Pb-doped polar orthorhombic ZrO2 (Pca2₁) with Pb on 3.12% of cation sites and charge-compensating vacancies on 1.56% of O sites (stress-free, one quasi-random Zr31PbO63 cell, uniform polarization reversal with the polar and spacer layers swapping roles) was studied in PBEsol (remark: the same calculation in r2SCAN+rVV10 missed its lab check; real films switch at far lower fields), where its Ec (intrinsic, max. path slope, forward) equals 9.2 MV/cm and its intrinsic Ec from the steepest slope of the path (backward) equals 7.3 MV/cm.